Calculated properties

crystal & symmetry & case & functional & remark & result \\
\hline
zinc-blende AlP & F-43m & Cr on Al's site & HSE06 hybrid DFT & this method missed its lab check on levels & 300 K emission peak width (FWHM) for capture of a VBM hole by the -1 charge state 0.28 eV \\
aqueous-phase ligand exchange between [Hf(OH)4(H2O)2] and HNO2 yielding [Hf(NO2)(OH)3(H2O)2] + H2O & - & ligand, in any protonation state: nitrite & LC-ωPBE-D3(BJ)/SMD//B3LYP-D4 with no outer waters & not checked against measurements, and ωB97M-V/SMD's mean absolute error on binding constants is 8.1 log units & log10(Keq) at T = 25 °C 5.4 \\
HBr adsorbed on amorphous HfO2 with 6.7 OH per nm² & - & coverage 0.84 per nm², intact & r²SCAN+rVV10 & one small patch, and a learned potential made the glass; at best metastable, as a reacted form is lower in r2SCAN+rVV10 & surface distortion energy 0.02 eV; adsorbate deformation energy 0.00 eV; adsorbate-surface interaction energy E_int at the adsorbed geometry -0.46 eV; E_ads,nl (nonlocal dispersion part of the adsorption energy) -0.21 eV; ΔZPE of adsorption 0.03 eV; harmonic wavenumber of the highest-frequency adsorbate mode 2597 cm⁻¹ \\
InGaZnO4 with an amorphous structure & - & Zn atom (bonded to 5 O; 3.82 Å from the defect) at an O vacancy (charge +2; the missing O was bonded to 3 In and 1 Ga; nearest metals In at 2.2 Å, Ga at 2.4 Å, In at 2.4 Å, In at 2.6 Å and Ga at 3.4 Å) & LAK on r²SCAN geometries & such values missed their lab check; a learned potential made the glass; the sign means little, as η is near 1 & ⁶⁷Zn C_Q -8.6 MHz \\
(Sc, Ta) co-doped monoclinic Hf0.5Zr0.5O2 (P21/c) with 6.25% Sc and 6.25% Ta on the cation sites & - & cell and ions relaxed to zero stress, single Hf14Zr14Sc2Ta2O64 SQS cell & HSE06 hybrid DFT & - & mean static dielectric constant at fixed strain 18.5; minimum principal static dielectric constant (clamped, constant strain) 15.5; ε2^S (static, ε1^S ≤ ε2^S ≤ ε3^S, principal values) 19.2; ε_max^S (static, largest principal value) 20.9 \\
germanium & Fd-3m, cubic & substitutional P on the Ge site at the (111) extrinsic stacking fault, charge 0, carrier retained (heavily doped case), bulk site taken as zero & HSE06 on r²SCAN geometries (VASP) & not checked against measurements; the cell has little or no gap & relative energy of the site with local cubic stacking at a distance of 1.2 Å from the middle of the fault -0.011 eV; E_seg (hexagonal stacking, 2.0 Å from the fault midplane) -0.014 eV; relative energy of the site with local cubic stacking at a distance of 5.3 Å from the middle of the fault -0.030 eV \\
amorphous SiO2 film surface with an areal OH density of 4.1/nm² & - & reaction O-H* + HfCpCl3 → O-HfCl3* + CpH (HfCpCl3 = trichloro(cyclopentadienyl)hafnium), surface cell area 1.45 nm² & optB88-vdW//r²SCAN+rVV10 & r2SCAN+rVV10 missed its lab check on barriers; one patch of a glass that a learned potential made; the adsorbed and transition states count from slightly different forms of the surface; the reference surface relaxed to a lower form; the slab has a lower form & reaction barrier from the adsorbed state 1.04 eV \\
zirconium nitride & Fm-3m, cubic & randomly distributed Cl_N substitutional defects, concentration 6% on the nitrogen sublattice, 2.9 per 100 sites overall & DFT (PBEsol) & - & mass per unit volume 7.29 g/cm³; (V − V_perfect)/V_perfect at equal number of lattice sites (uncertainty ≥ 0.5 pp) 2.7 % \\
(100)-cut slab of θ-Al2O3 (C2/m) with 6 cationic layers and vacuum on both sides & - & indexing cell 11.8 × 2.9 × 5.6 Å, surface cell 2×1, HCl coverage per face: 2 per 33 Å² & r²SCAN+rVV10 & not checked against measurements; some molecules are loosely bound and turn easily; sensitive to the arrangement of H; the k-mesh can miss a band edge & EA (bulk band edge, mean of both faces) 3.45 eV \\
non-crystalline Si2N2O with functional groups at areal densities of 1.7 nm⁻² (NH2), 3.4 nm⁻² (OH) and 3.4 nm⁻² (NH) & - & etch step (*O)SiF3 + HF(g) → *OH + SiF4(g) (HF breaking the last Si-O back bond; once the site has reacted with 2 HF; the site also has a dative bond to *NH2), at the Si that starts bonded to F at 1.64, F at 1.64, F at 1.67, N at 1.75 and O at 1.77 Å, whose 1.77 Å bond breaks, 1.18 nm² cell & RPBE//r²SCAN+rVV10 & r2SCAN+rVV10 missed its lab check on barriers; a higher saddle may lie on the way; its edge-sharing tetrahedra may be unusually reactive; one patch of a glass that a learned potential made; one site of one small amorphous model; the reference surface relaxed to a lower form; the saddle covers only a later part of the step; the surface is metastable, as it has a lower form & activation energy Ea with respect to the adsorbed reactant state 2.32 eV; ΔETS vs. isolated reactants 1.86 eV \\
Co(CO)3(NO)* → Co(CO)3* + NO* on Si-terminated CoSi2(111) with 16.1 preadsorbed Si atoms/nm² & - & supercell area of 1.12 nm² & RPBE//rev-vdW-DF2 & the clean surface's value is doubtful; it binds differently on the clean surface & ETS(covered) − ETS(clean), both relative to the gas phase 0.46 eV \\
freestanding monolayer h-BN with Cl substituted at the N site & - & - & HSE06 hybrid DFT & such sites, shapes and spins missed their lab check & net spin magnetic moment (q = +2) 0.0 μ_B; shortest Cl–B interatomic distance at charge +2 1.98 Å; net Bader charge of Cl in the +2 charge state -0.66 e; net spin magnetic moment (q = +1) 1 μ_B; shortest Cl–B interatomic distance at charge +1 1.96 Å; net Bader charge of Cl in the +1 charge state -0.70 e \\
ordered In0.75Al0.25As & P-43m, cubic & Co(Al) center, ordered phase of the alloy & r²SCAN+rVV10 with HSE06 band edges & this method missed its lab check & most positive stable charge state 0.00 e; lower end of the stable charge-state range -1 e \\
dissociation of HNO2 into H⁺ and NO2⁻ in aqueous solution & - & ligand, in any protonation state: nitrite & r²SCAN-D4/SMD//B3LYP-D4 with 12 explicit outer waters & the method's mean absolute error on like measurements is 2.0 log units & pK_a at 25 °C 0.8 \\
a-InGaZnO (In:Ga:Zn = 4:1:1) & - & O atom (bonded to 3 In and 1 Ga; 2.83 Å from the defect) at an O vacancy (charge +2; the missing O was bonded to 3 In and 1 Zn; nearest metals In at 2.4 Å, In at 2.4 Å, In at 2.5 Å, Zn at 2.5 Å and Zn at 3.2 Å) & r2SCAN meta-GGA & not checked against measurements; a learned potential made the glass; without the cell's charged background, about 0.2 eV higher per unit of positive charge; with the core hole its sign may differ & ΔEB(O 1s, initial state) with respect to the pristine-film O average 0.26 eV; O 1s binding energy shift without final-state effects, relative to the same atom in the absence of the defect 0.12 eV \\
monoclinic zirconia & - & O(i)-O(i), charge +1, spin 1/2, about C1 symmetry, nucleus: O with 1 O at 1.45 Å and 3 Zr at 2.19 to 2.30 Å, part of the defect, 4.73 Å from the atom with the most spin & HSE06 hybrid DFT & - & isotropic hyperfine interaction with the oxygen-17 nucleus 0.07 MHz; A_dip(¹⁷O) (A∥ = A_iso + 2A_dip) -0.07 MHz; electric quadrupole interaction constant eQV_zz/h of O-17 -17.8 MHz; ηQ 0.17; Voronoi atomic spin population ρ 0.000 electrons \\
solid Sn(iPr-amd)2 & - & Pbca molecular crystal, 8 f.u. per primitive cell & r²SCAN-D4//rev-vdW-DF2 & the same calculation in rev-vdW-DF2 missed its lab check on differences between like compounds; melting and decomposition are ignored; this method overstates metal-organics' vapor pressures, on average over tenfold & log10 of the vapor pressure in Pa at 25 °C -1.8; log10 of the vapor pressure in Pa at 100 °C 2.0; log10 of the vapor pressure in Pa at 150 °C 3.8; log10 of the vapor pressure in Pa at 200 °C 5.2; sublimation temperature T_sub at a vapour pressure of 1 mmHg 375 K \\
Al2O3/GaN(0001) interface with a nearby oxygen vacancy & - & GaN(0001)/a-Al2O3, Ga face, interface 1, 3.6 Å into a-Al2O3, site coordinated by 3 Al & HISS & one site in one model; a metastable level in HSE06; a lower structure may be missing; the same calculation in HSE06 missed its lab check & ε(+2/+1) − E_VBM, GaN 3.25 eV \\
(2×1)-reconstructed Si(100) surface with each dimer atom capped by a single H & - & band of the umbrella of CH3 bonded to C (one mode per cell) at the reacting site after the step Si-H* + Si(nPr)Cl3 → Si-Si(nPr)Cl2* + HCl, 1.2 nm² surface cell & r²SCAN+rVV10 & not checked against measurements; this method's intensities are noisy on Si and Ge, and weak ones by twofold or more; the product may have lower forms & integrated IR absorption intensity per cell, polarised along the surface normal 3.9 km/mol \\
ZrB2 & P6/mmm & Ni on B's site, rich limits set by the pure elements or spontaneous vacancies, ignoring other compounds & r2SCAN meta-GGA & not checked against measurements; may not be converged with the cell's size & Ni impurity formation energy in the Zr-rich limit, referenced to bulk Ni 0.33 eV; Ni impurity formation energy in the B-rich limit, referenced to bulk Ni 1.93 eV \\
free pair of neutral titanium and lanthanum atoms & - & lowest-lying state found, unrestricted orbitals & scalar-relativistic MP2 & less sure, as one determinant describes the pair poorly; unlike r2SCAN's & net number of unpaired electrons at 2.2 Å 1 \\
CH3NCH adsorbed on Al-terminated θ-CuAl2(001) & - & - & r²SCAN+rVV10//rev-vdW-DF2 & the same calculation in rev-vdW-DF2 missed its lab check & energy of formation from CH4(g), NH3(g) and H2(g) 1.82 eV \\
loss of one H atom from adsorbed NH2NH to the Mo(111) surface, leaving NH2N* and H* & - & - & harmonic transition-state theory on optB88-vdW//rev-vdW-DF2 & the same calculation in rev-vdW-DF2 missed its lab check on barriers & log10 of the forward rate constant in s⁻¹ at 200 °C 2.4; log10 of the forward rate constant in s⁻¹ at 300 °C 4.3; log10 of the forward rate constant in s⁻¹ at 400 °C 5.6; log10 of the reverse rate constant in s⁻¹ at 300 °C, per site at unit coverages 0.7 \\
gaseous MgCl(NHMe)⁺ & - & doublet, cation of: chloro(methylamido)magnesium & ωB97X-D3(BJ) & - & internuclear separation R(Mg–Cl) 2.125 Å; internuclear separation R(Mg–N) 2.058 Å; Cl–Mg–N angle 174 degrees \\